MoSeTe in P-3m1, +2.4% biaxial strain in the (0001) plane, other dimensions held by rev-vdW-DF2 → hole effective mass m_h* harmonically averaged over directions 0.997 m0, ΔE vs. the undeformed cell 13.83 meV/atom, average in-plane stress (σ_xx + σ_yy)/2 (tensile > 0) 3.978 GPa
GeCP2H5I3 in Amm2 by LAK → hole effective mass m_h* harmonically averaged over directions 0.836 m0